Computed values

- a-Si0.82C0.18:H (11 at.% H, mass density 2.440 g cm⁻³): r2SCAN+rVV10 (remark: a learned potential made the glass) Young's modulus 143 GPa, mean bond length 2.194 Å, formation energy 0.215 eV/atom, pressure 0.65 GPa
- amorphous Si54N31C15 at 2.552 g/cm³: r2SCAN+rVV10 (remark: a learned potential made the glass) Young's modulus 191 GPa, mean bond length 1.921 Å, formation energy -0.394 eV/atom, pressure -7.4 GPa
- amorphous Si53N20H18C9 at 1.993 g/cm³: r2SCAN+rVV10 (remark: a learned potential made the glass) Young's modulus 83.6 GPa, mean bond length 2.039 Å, formation energy -0.167 eV/atom, pressure -2.2 GPa
- amorphous C69H13Si11O7 at 2.649 g/cm³: r2SCAN+rVV10 (remark: a learned potential made the glass) Young's modulus 298 GPa, mean coordination 3.38, mean bond length 1.583 Å, formation energy 0.100 eV/atom, pressure 7.7 GPa
- a-SiC0.613 (mass density 2.255 g cm⁻³): r2SCAN+rVV10 (remark: a learned potential made the glass) Young's modulus 129 GPa, mean bond length 2.019 Å, formation energy 0.325 eV/atom, pressure -5.1 GPa
- a-Si0.275B0.637C0.088:H (9 at.% H, mass density 1.872 g cm⁻³): r2SCAN+rVV10 (remark: a learned potential made the glass) Young's modulus 119 GPa, mean coordination 4.97, mean bond length 1.903 Å, formation energy 0.293 eV/atom, pressure -4.4 GPa
- a-SiB3.722C0.833 (mass density 2.054 g cm⁻³): r2SCAN+rVV10 (remark: a learned potential made the glass) Young's modulus 179 GPa, mean bond length 1.848 Å, formation energy 0.366 eV/atom, pressure -6.5 GPa